{"formula": "initially bare Cu(110), then modified (added N: 11.2 per nm²)", "case": "recoil ejection of N from the surface, kick along the outward normal to the N atom, which has 4 N-Cu bonds to the surface and is outermost, 0.72 nm² cell at 0 K, one trajectory after a recoil of 6.331 eV", "xc": "r²SCAN molecular dynamics", "displacement of N along the outward surface normal after 5.9 fs [Å]": 0.54, "displacement of N along the outward surface normal after 12.77 fs [Å]": 1.07, "displacement of N along the outward surface normal after 20.36 fs [Å]": 1.50, "displacement of N along the outward surface normal after 33.13 fs [Å]": 2.03, "displacement of N along the outward surface normal after 48.68 fs [Å]": 2.55, "displacement of N along the outward surface normal after 65.52 fs [Å]": 3.06}